Simulation summary

Compound & Symmetry & System & Theory & Remark & Surface energy γ [J/m²] \\
\hline
PtAu(100) surface & P4/nmm & slab thickness = 11.2 Å & PET-OMat-S (machine-learned potential) & - & 1.37 \\
Na$_3$ErCl$_6$(010) surface & P2$_1$/c & slab thickness = 7.3 Å & CHGNet 0.3.0 (machine-learned potential) & - & 0.17 \\
Zr4Zn3Al & P4/mmm & (110) surface, 6.5 Å film & DFT (LDA) & doubtful: it includes the strain energy of another functional's geometry & 1.86 \\
lautite (CuAsS) & Pnma & (110) surface, 3.6 Å film & DFT-PBEsol & - & 0.59 \\